Calculated properties

formula  system  method  remark  result
amorphous oxide of In and Ga in the atomic ratio 1:1  O atom (bonded to 3 Ga; 3.34 Å from the defect) at an O vacancy (charge 0; the missing O was bonded to 1 In and 2 Ga; nearest metals In at 1.3 Å, Ga at 1.6 Å, In at 3.5 Å, Ga at 3.5 Å and Ga at 3.5 Å)  HSE06 on r2SCAN geometries  such values missed their lab check; a learned potential made the glass; includes a lasting rearrangement of the glass  ¹⁷O quadrupolar coupling constant C_Q 5.26 MHz
amorphous oxide of Ga and Zn in the atomic ratio 1:1  O atom (bonded to 1 Ga and 3 Zn at 1.84 to 2.10 Å), defect-free, quenched sample 6  r2SCAN with semicore states  such values missed their lab check; a learned potential made the glass  ¹⁷O quadrupolar coupling constant C_Q -1.49 MHz
Ga$_2$O$_3$ (amorphous)  O atom (bonded to 3 Ga; 3.76 Å from the defect) at an O vacancy holding one H (charge +1; as H on metal; the missing O was bonded to 3 Ga; nearest metals Ga at 1.8 Å, Ga at 2.2 Å, Ga at 2.3 Å, Ga at 3.1 Å and Ga at 3.6 Å)  HSE06 on r2SCAN geometries  such values missed their lab check; a learned potential made the glass  ¹⁷O quadrupolar coupling constant C_Q 5.15 MHz
amorphous oxide of In and Zn in the atomic ratio 1:2  O atom (bonded to 2 In and 2 Zn; 2.89 Å from the defect) at interstitial H (charge -1; as H on metal; nearest metals Zn at 1.8 Å, In at 2.0 Å, In at 2.1 Å, Zn at 2.9 Å and Zn at 2.9 Å)  HSE06 on r2SCAN geometries  such values missed their lab check; a learned potential made the glass; usually not the lowest form at this charge; includes a lasting rearrangement of the glass  ¹⁷O quadrupolar coupling constant C_Q -1.19 MHz
amorphous oxide of In and Zn in the atomic ratio 1:1  O atom (bonded to 4 Zn; 2.55 Å from the defect) at an O vacancy with one H 2.2 Å away (charge -1; as H on metal; the missing O was bonded to 2 In and 1 Zn; the metals nearest to the vacant site are Zn at 1.7 Å, In at 1.7 Å, In at 1.9 Å, Zn at 3.1 Å and Zn at 3.5 Å)  r²SCAN  such values missed their lab check; a learned potential made the glass; it may ionize in a larger cell; metals trap two of the electrons, and in HSE06 such forms are almost never as stable as charge +1  ¹⁷O quadrupolar coupling constant C_Q -1.11 MHz; electric field gradient asymmetry parameter 0.67
amorphous In-Ga-Zn oxide (In:Ga:Zn = 5:1:3)  O atom (bonded to 1 In, 2 Ga and 1 Zn at 1.90 to 2.25 Å), defect-free, quenched sample 6  LAK on r2SCAN geometries  such values missed their lab check; a learned potential made the glass  ¹⁷O quadrupolar coupling constant C_Q 1.46 MHz
non-crystalline In–Ga–Zn oxide with [In]:[Ga]:[Zn] = 4:1:1  O atom (bonded to 3 In and 1 Ga at 1.89 to 2.34 Å), defect-free, quenched sample 6  r2SCAN with semicore states  such values missed their lab check; a learned potential made the glass  ¹⁷O quadrupolar coupling constant C_Q -2.34 MHz
amorphous oxide of In and Ga in the atomic ratio 3:1  O atom (bonded to 3 In and 1 Ga; 2.90 Å from the defect) at an O vacancy holding two H (charge 0; as two H on metals; the missing O was bonded to 4 In; nearest metals In at 2.2 Å, In at 2.2 Å, In at 2.2 Å, In at 2.4 Å and In at 3.7 Å)  LAK on r2SCAN geometries  such values missed their lab check; a learned potential made the glass  ¹⁷O quadrupolar coupling constant C_Q -1.64 MHz
non-crystalline In–Ga–Zn oxide with [In]:[Ga]:[Zn] = 2:3:1  O atom (bonded to 2 In and 1 Ga; 3.22 Å from the defect) at an O vacancy holding one H (charge -1; as H on metal; the missing O was bonded to 1 In, 1 Ga and 2 Zn; nearest metals Zn at 1.8 Å, Zn at 1.9 Å, Ga at 2.1 Å, In at 2.4 Å and In at 3.4 Å)  HSE06 on r2SCAN geometries  such values missed their lab check; a learned potential made the glass; metals trap two of the electrons, and in HSE06 such forms are almost never as stable as charge +1  ¹⁷O quadrupolar coupling constant C_Q 5.86 MHz
amorphous oxide of Ga and Zn in the atomic ratio 2:1  O atom (bonded to 2 Ga and 1 Zn; 3.84 Å from the defect) at an O vacancy (charge +2; the missing O was bonded to 3 Ga; nearest metals Ga at 2.3 Å, Ga at 2.4 Å, Ga at 2.7 Å, Zn at 2.9 Å and Ga at 3.1 Å)  r²SCAN  such values missed their lab check; a learned potential made the glass; includes a lasting rearrangement of the glass  ¹⁷O quadrupolar coupling constant C_Q -4.85 MHz; electric field gradient asymmetry parameter 0.89
amorphous Ga-Zn oxide (Ga:Zn = 1:2)  O atom (bonded to 1 Ga and 3 Zn at 1.87 to 2.18 Å) (the higher in coupling of 2 such), defect-free, quenched sample 4  LAK on r2SCAN geometries  such values missed their lab check; a learned potential made the glass  ¹⁷O quadrupolar coupling constant C_Q 2.20 MHz
non-crystalline In–Ga–Zn oxide with [In]:[Ga]:[Zn] = 1:2:1  O atom (bonded to 1 In, 1 Ga and 1 Zn; 3.30 Å from the defect) at interstitial H (charge -1; as H on metal; nearest metals Ga at 1.6 Å, Zn at 2.1 Å, In at 2.8 Å, Zn at 3.0 Å and Zn at 3.2 Å)  LAK on r2SCAN geometries  such values missed their lab check; a learned potential made the glass; usually not the lowest form at this charge  ¹⁷O quadrupolar coupling constant C_Q 4.07 MHz
non-crystalline In–Ga–Zn oxide with [In]:[Ga]:[Zn] = 1:3:2  O atom (bonded to 3 Ga; to 3 Ga and 1 Zn without the defect; 2.28 Å from the defect) at an O vacancy (charge 0; the missing O was bonded to 1 In, 2 Ga and 1 Zn; nearest metals In at 1.6 Å, Ga at 2.0 Å, Zn at 2.1 Å, Ga at 2.2 Å and Zn at 3.6 Å)  r²SCAN  such values missed their lab check; a learned potential made the glass  ¹⁷O quadrupolar coupling constant C_Q 3.84 MHz; electric field gradient asymmetry parameter 0.78
non-crystalline In–Ga–Zn oxide with [In]:[Ga]:[Zn] = 5:1:6  O atom (bonded to 2 In and 1 Ga at 1.84 to 2.21 Å), defect-free, quenched sample 7  r2SCAN with semicore states  such values missed their lab check; a learned potential made the glass  ¹⁷O quadrupolar coupling constant C_Q -5.54 MHz
reduced-density amorphous InGaZnO$_4$ (ρ = 5.53 g cm⁻³)  O atom (bonded to 1 Ga and 2 Zn; 3.78 Å from the defect) at two interstitial H from a split H2 (charge 0; as one H on metal and a hydroxyl; the metals nearest to either H are Zn at 1.6 Å, Ga at 2.4 Å, Zn at 2.5 Å, Ga at 2.6 Å and Zn at 2.7 Å)  r²SCAN  such values missed their lab check; a learned potential made the glass  ¹⁷O quadrupolar coupling constant C_Q -3.74 MHz; electric field gradient asymmetry parameter 0.66
non-crystalline In–Ga–Zn oxide with [In]:[Ga]:[Zn] = 2:1:2  O atom (bonded to 2 In, 1 Ga and 1 Zn; 3.07 Å from the defect) at interstitial H (charge -1; as a hydroxyl; nearest metals In at 2.7 Å, Zn at 2.7 Å, Zn at 2.7 Å, Ga at 2.9 Å and Zn at 3.0 Å)  LAK on r2SCAN geometries  such values missed their lab check; a learned potential made the glass; metals trap two of the electrons, and in HSE06 such forms are almost never as stable as charge +1; includes a lasting rearrangement of the glass; the sign means little, as η is near 1  ¹⁷O quadrupolar coupling constant C_Q -3.15 MHz
amorphous In-Zn oxide (In:Zn = 1:3)  O atom (bonded to 1 In and 3 Zn at 2.00 to 2.15 Å), defect-free, quenched sample 7  r2SCAN with semicore states  such values missed their lab check; a learned potential made the glass  ¹⁷O quadrupolar coupling constant C_Q 3.42 MHz
amorphous In-Ga oxide (In:Ga = 1:5)  O atom (bonded to 1 In and 2 Ga at 1.85 to 2.14 Å), defect-free, quenched sample 3  r2SCAN with semicore states  such values missed their lab check; a learned potential made the glass  ¹⁷O quadrupolar coupling constant C_Q 5.52 MHz
amorphous In-Ga-Zn oxide (In:Ga:Zn = 3:2:1)  O atom (bonded to 2 In and 1 Ga; 2.65 Å from the defect) at an O vacancy (charge +2; the missing O was bonded to 1 In, 2 Ga and 1 Zn; nearest metals In at 2.3 Å, Zn at 2.4 Å, Ga at 2.6 Å, Ga at 2.7 Å and Ga at 3.1 Å)  HSE06 on r2SCAN geometries  such values missed their lab check; a learned potential made the glass  ¹⁷O quadrupolar coupling constant C_Q 5.51 MHz
amorphous In-Ga-Zn oxide (In:Ga:Zn = 1:3:6)  O atom (bonded to 1 In and 3 Zn; 3.49 Å from the defect) at an O vacancy (charge +2; the missing O was bonded to 4 Zn; nearest metals Zn at 2.1 Å, Zn at 2.6 Å, Zn at 2.8 Å, Zn at 2.9 Å and Ga at 3.5 Å)  r²SCAN  such values missed their lab check; a learned potential made the glass  ¹⁷O quadrupolar coupling constant C_Q -1.99 MHz; electric field gradient asymmetry parameter 0.75
non-crystalline In–Ga–Zn oxide with [In]:[Ga]:[Zn] = 10:1:1  O atom (bonded to 3 In; 3.66 Å from the defect) at interstitial H (charge -1; as H on metal; nearest metals In at 1.8 Å, Ga at 2.3 Å, In at 2.9 Å, In at 2.9 Å and In at 3.7 Å)  r²SCAN  such values missed their lab check; a learned potential made the glass; usually not the lowest form at this charge  ¹⁷O quadrupolar coupling constant C_Q 4.89 MHz; electric field gradient asymmetry parameter 0.36
amorphous In-Ga-Zn oxide (In:Ga:Zn = 3:1:1)  O atom (bonded to 2 In and 1 Zn; 3.57 Å from the defect) at an O vacancy holding one H (charge +1; as H on metal; the missing O was bonded to 1 In and 2 Ga; nearest metals Ga at 1.9 Å, Ga at 2.2 Å, In at 2.8 Å, In at 3.4 Å and In at 3.5 Å)  r²SCAN  such values missed their lab check; a learned potential made the glass  ¹⁷O quadrupolar coupling constant C_Q 5.38 MHz; electric field gradient asymmetry parameter 0.07
amorphous oxide of In and Ga in the atomic ratio 2:1  O atom (bonded to 3 In and 1 Ga at 1.84 to 2.34 Å), defect-free, quenched sample 5  r2SCAN with semicore states  such values missed their lab check; a learned potential made the glass  ¹⁷O quadrupolar coupling constant C_Q 2.40 MHz
non-crystalline In–Ga–Zn oxide with [In]:[Ga]:[Zn] = 1:4:1  O atom (bonded to 1 In and 2 Ga; to 2 Ga without the defect; 3.13 Å from the defect) at an O vacancy holding one H (charge -1; as H on metal; the missing O was bonded to 3 Ga; nearest metals Ga at 1.5 Å, Ga at 2.1 Å, Ga at 2.4 Å, Ga at 3.7 Å and Ga at 3.8 Å)  r²SCAN  such values missed their lab check; a learned potential made the glass; metals trap two of the electrons, and in HSE06 such forms are almost never as stable as charge +1  ¹⁷O quadrupolar coupling constant C_Q 5.69 MHz; electric field gradient asymmetry parameter 0.51